PBEsol run on Ta2NbP3 in P-3m1 finished: elastic constant C33 = 251.9 GPa, elastic constant C44 = 148.1 GPa, Poisson's ratio (Hill average) = 0.308, longitudinal speed of sound in a polycrystal = 5.646 km/s, transverse speed of sound in a polycrystal = 2.972 km/s, elastic Debye temperature = 394.4 K
r2SCAN+rVV10 run on Cu2InAlO4 in No. 164 finished: elastic constant C33 = 478.2 GPa, elastic constant C44 = 26.15 GPa, Poisson's ratio (Hill average) = 0.354, longitudinal speed of sound in a polycrystal = 6.237 km/s, transverse speed of sound in a polycrystal = 2.966 km/s, elastic Debye temperature = 438.3 K
PBEsol run on Sn3Ge3Si2 in No. 156 finished: elastic constant C33 = 129.6 GPa, elastic constant C44 = 29.96 GPa
PBE run on TiSi3C4 in P3m1 finished: elastic constant C33 = 438.1 GPa, elastic constant C44 = 45.90 GPa, hole mass (harmonic mean over directions) = 0.719 m_e
PBEsol run on Ba2ZrSnO6 in No. 123 finished: elastic constant C33 = 300.0 GPa, elastic constant C44 = 89.07 GPa, Poisson's ratio (Hill average) = 0.248, longitudinal speed of sound in a polycrystal = 6.528 km/s, transverse speed of sound in a polycrystal = 3.779 km/s, elastic Debye temperature = 514.3 K
PBE run on wurtzite ZnSe in No. 186 finished: elastic constant C33 = 112.3 GPa, elastic constant C44 = 22.23 GPa, Poisson's ratio (Hill average) = 0.296, longitudinal speed of sound in a polycrystal = 4.262 km/s, transverse speed of sound in a polycrystal = 2.293 km/s, elastic Debye temperature = 265.5 K [experiment: ZnSe (F-43m): longitudinal speed of sound = 4.27 km/s (298 K), transverse speed of sound = 2.46 km/s, Debye temperature = 270 K (calorimetric, T to 0 limit, from fit to heat capacity data); ZnSe (sphalerite, F-43m): Poisson's ratio = 0.28 (CVD material)]
PBEsol run on TiSiC2 in No. 156 finished: elastic constant C33 = 361.0 GPa, elastic constant C44 = 45.64 GPa, Poisson's ratio (Hill average) = 0.315, longitudinal speed of sound in a polycrystal = 9.130 km/s, transverse speed of sound in a polycrystal = 4.742 km/s, elastic Debye temperature = 698.7 K
PBE run on Li2ClF in P4/mmm finished: elastic constant C33 = 79.74 GPa, elastic constant C44 = 29.44 GPa, Poisson's ratio (Hill average) = 0.235, longitudinal speed of sound in a polycrystal = 5.972 km/s, transverse speed of sound in a polycrystal = 3.512 km/s, elastic Debye temperature = 490.4 K